Computed values

According to r2SCAN meta-GGA, Ga at a substitutional site complexed with Bi at a substitutional site in Ge (at the measured lattice, charge 0, atom: Bi with 1 Ga at 2.68 Å and 3 Ge at 2.68 Å, part of the defect) has a Bader charge of Bi (ground state) of -0.01 e. At the r2SCAN meta-GGA level, Bi migration by the vacancy mechanism in Re [P63/mmc] (on Re's site, paired with a vacancy of Re) shows a Bader charge of Bi (at the transition state) of 0.14 e, a magnetic moment of Bi (at the transition state) of 0 μB, a relaxation volume (at the transition state) of 4.7 Å³ and a shortest Bi-Re distance (at the transition state) of 2.78 Å. According to r2SCAN meta-GGA, Bi migration by the vacancy mechanism in IrSi [Pnma] (on Si's site, paired with a vacancy of Si, axes b < a < c) has a Bader charge of Bi (in the lowest state) of 0.68 e, a magnetic moment of Bi (in the lowest state) of 0 μB, a relaxation volume (in the lowest state) of 7.6 Å³, a shortest Bi-Ir distance (in the lowest state) of 2.60 Å and a shortest Bi-Si distance (in the lowest state) of 2.78 Å. According to r2SCAN meta-GGA, one excess Bi atom in hydrogenated a-SiN at 20 at.% H (charge 0, mean over cells) (remark: the glass is a bond-switching model) has a Bader charge of Bi (at the start of migration) of 0.21 e, a net spin moment (at the start of migration) of 1.5 μB, a distance from Bi to its nearest atom (at the start of migration) of 2.29 Å and a strain energy of the glass (at the start of migration) of 2.63 eV.